## YAu (#63), (100) surface plane, t_film = 11.1 Å
r2SCAN+SOC results
work function φ: 3.33 eV

## TiPt4, (001)-oriented film, ~14 Å thick, indexed on the ordered crystal's axes, outermost Pt replaced by Ir
HISS+SOC results
work function φ: 4.53 eV

## Nb2Mo3 (#123), (110) surface plane, t_film = 4.5 Å
r2SCAN+SOC results
work function φ: 4.41 eV

## PtCu3 (#139), (100) surface plane, t_film = 7.4 Å
WC results
work function φ: 4.83 eV

## Ca2YZn3, (110)-oriented film, thickness of about 8 Å, with substitution of the outermost Ca by Sr
DFT (PBEsol) results
work function φ: 3.10 eV

## Zr2Co2Au (#127), (100) surface plane, t_film = 10.4 Å
hybrid DFT (HSE06) results
work function φ: 3.60 eV

## WMoPd4 (#123), (101) surface plane, t_film = 10.6 Å
r2SCAN+SOC results
work function φ: 4.53 eV

## HfNiSi3 (#65), (010) surface plane, t_film = 10.1 Å
DFT (r2SCAN) results
work function φ: 5.45 eV

## Mo3InS3 (P63/m), (0001) surface, 11.1 Å film
DFT (LDA) results
remark: doubtful: the cells may differ in a second way, such as a distortion that only some of them made, so their differences needn't come from the stated change
work function φ: 4.82 eV

## AgAl3 (P4/nmm), (110) surface, 8.1 Å film
DFT (r2SCAN) results
work function φ: 4.51 eV

## Pt3In (#139), (100) surface plane, t_film = 4.1 Å
DFT (PBEsol) results
work function φ: 5.00 eV

## Ti4TaRu (#12), (110) surface plane, t_film = 11.6 Å
optB88-vdW results
work function φ: 2.94 eV